* a-WO3 with 4.1 OH/nm² (W native oxide model), reaction O-H* + HfCp2Me2 → O-Hf(C5H5)Me2* + CpH (HfCp2Me2 = bis(cyclopentadienyl)dimethylhafnium), 1.46 nm² cell: r2SCAN+rVV10 (remark: an unconfirmed saddle; one patch of a glass that a learned potential made) lower bound on ν_imag of the transition state 587 cm-1
* amorphous SiO2 with 4.1 OH per nm², Si atom (in a molecule with no bond to the surface; bonded to 3 C and Cl) of intact adsorbed SiMe3Cl, coverage 0.69 per nm²: r2SCAN ΔSCF on r2SCAN+rVV10 geometries (remark: its lab check passed, but had no case like this; one small patch, and a learned potential made the glass; the surface is metastable, as it has a lower form) binding energy E_b of the silicon 2p3/2 level with respect to the vacuum level of the surface without adsorbates (calibrated to one measured line) 106.77 eV, Si 2p3/2 BE shift from the substrate signal -2.09 eV, initial-state component of the Si 2p3/2 binding energy shift with respect to the substrate line -1.71 eV, Si 2p3/2 XPS shift due to final-state effects, measured from the substrate's own peak -0.38 eV
* a-InGaZnO (In:Ga:Zn = 1:1:4), O atom (bonded to 1 In, 1 Ga and 1 Zn; 2.80 Å from the defect) at an O vacancy holding one H (charge -1; as H on metal; the missing O was bonded to 1 In and 3 Zn; nearest metals Ga at 1.5 Å, In at 1.8 Å, Zn at 2.5 Å, Zn at 2.6 Å and Zn at 3.3 Å): HSE06 on r2SCAN geometries (remark: such values missed their lab check; a learned potential made the glass; metals trap two of the electrons, and in HSE06 such forms are almost never as stable as charge +1) ¹⁷O quadrupole coupling constant (C_Q) 5.40 MHz
* α-aluminum(III) oxide, V_O defect, charge +1, spin 1/2, about C2 symmetry, nucleus: Al with 5 O at 1.84 to 1.95 Å, with the most spin, mean of 2 alike: PBEsol on HSE06 geometries (remark: the isotropic part lacks core polarization) a_iso(²⁷Al) 151 MHz, b(²⁷Al) = (A_∥ − A_iso)/2 12.6 MHz
* bare anatase TiO2(101), Cl atom (bonded to Ti of the surface) of the adsorbed product of the step MoO2Cl2 → MoO2Cl* + Cl*, coverage 0.86 per nm²: r2SCAN on r2SCAN+rVV10 geometries (remark: the product may have lower forms) Bader atomic charge q(Cl) in the electronic ground state -0.54 e, q_Bader(Cl) with the core hole (hole charge included) 0.09 e, adsorbate Bader electron gain in the core-hole state (overstates charge transfer) 0.30
* a-InGaZnO4 (cooling rate 3 K/ps), In atom (neighbours O at 2.03, 2.09, 2.11, 2.19 and 2.27 Å; nearest metal Zn at 3.07 Å), defect-free, quenched sample 5: HSE06 ΔSCF on r2SCAN geometries (remark: not checked against measurements; a learned potential made the glass) In 3d binding energy relative to the average for indium in the defect-free film -0.16 eV
* Al2SiO5/GaN(0001), model's 3 Si atoms bonded to three O and one N in the amorphous Al2SiO5 in a stack: PBEsol on HSE06 geometries (remark: atoms' shifts narrowly missed their lab check; one small model of the interface; the frozen core made Si's shifts 12% too large in test molecules) mean Si 2p chemical shift (initial state) from the average binding energy in the bulk-like region of the amorphous Al2SiO5 0.10 eV, lowest value of the initial-state Si 2p core-level shift (CLS) with the mean line inside the a-Al2SiO5 layer taken as zero -0.27 eV, max initial-state ΔE_B(Si 2p) relative to the average E_B inside the amorphous Al2SiO5 0.66 eV
* gas-phase reaction Zr(OMe)4(PH3) → Zr(OMe)4 + PH3: ωB97M-V//PBE0-D3(BJ) (remark: not checked against measurements) bond dissociation enthalpy at 298 K 11.7 kJ/mol, Gibbs free energy of reaction at 298 K and 1 bar -21 kJ/mol, Gibbs free energy of reaction at 500 K and 1 bar -45 kJ/mol, Gibbs free energy of reaction at 700 K and 1 bar -69 kJ/mol